crystal & symmetry & theory & remark & formation energy [eV/atom] \\
\hline
Li$_{7}$Sb & P$\bar{6}$m2 & LDA & - & -0.28 \\
Pt$_{2}$CdGa & P4/mmm & TM & - & -0.53 \\
Y$_{3}$Ir$_{2}$Au & P4/mmm & MACE-MPA-0 (machine-learned potential) & - & -0.82 \\
TiV$_{2}$Ir & F$\bar{4}$3m & r²SCAN & - & -0.54 \\
Nb$_{4}$Mn & I4/m & RPA@r2SCAN & - & -0.01 \\
TaCuRhZn & I-4m2 & GGA-PBEsol & - & -0.20 \\
MnAu$_{5}$ & P$\bar{6}$2m & r²SCAN & - & -0.14 \\
TaNbW10 & P-1 & SevenNet-0 (machine-learned potential) & - & -0.12 \\
HfAuAl & F$\bar{4}$3m & optPBE-vdW & - & -0.53 \\
Bi$_{3}$AsSe$_{3}$Te$_{3}$ & R3m & vdW-DF-cx & doubtful: it includes the strain energy of another functional's geometry & -0.27 \\
Ti$_{2}$Ag$_{3}$ & C2/m & AM05 & doubtful: it includes the strain energy of another functional's geometry & 0.10 \\
Sr$_{2}$PtH$_{4}$ & I4/mmm & LAK & - & -0.77 \\
AuMnS2 & R-3m & GGA-PBEsol & - & -0.48 \\
Pr2Mn4Si3Ge & Amm2 & GGA-PBEsol & doubtful & -0.56 \\
chalcopyrite MgGeAs$_{2}$ & - & LDA & - & -0.23 \\
MgCd$_{2}$HgS$_{4}$ & Amm2 & r2SCAN+D3(BJ) & - & -0.91 \\
Ti$_{4}$NiPd & P4/mmm & PET-OMat-S (machine-learned potential) & - & -0.38 \\
BaCuGaSi2 & I-4m2 & MS-B86bl & - & -0.24 \\
In$_{3}$AlP$_{3}$Sb & Cm & GAM & - & 0.05 \\
FrCs$_{2}$I$_{3}$Cl$_{6}$ & C2/m & GGA-PBEsol & - & -1.26 \\
V2RhC & R3m & LDA & - & -0.52 \\
GaAlO$_{3}$ & R3c & HSE & - & -2.57 \\
Y$_{4}$AgZn & P4/mmm & r2SCAN+D3(BJ)+SOC & - & -0.21 \\
Ti$_{2}$W$_{2}$Ru & I4/mmm & SCAN & doubtful: it includes the strain energy of another functional's geometry & -0.44 \\
YRhNi & Imma & vdW-DF-cx & - & -0.64 \\
PtB$_{2}$ & Pmmn & AM05 & - & 0.13 \\
Sn$_{2}$GeSi$_{5}$ & P$\bar{4}$2m & SevenNet-0 (machine-learned potential) & - & 0.10 \\
ScInSe$_{2}$O$_{6}$F$_{2}$ & Pm & optB88-vdW & doubtful: it includes the strain energy of another functional's geometry & -1.97 \\
MgCu$_{4}$Al & F$\bar{4}$3m & rVV10 & - & -0.12 \\
Rb$_{2}$Li$_{2}$MgZnSe$_{4}$ & C222 & GGA-PBEsol & - & -1.17 \\
KNaCa$_{2}$I$_{2}$Br$_{4}$ & Amm2 & GGA-PBEsol & - & -1.90 \\
LaPdAuAg & R3m & r2SCAN+SOC & - & -0.62 \\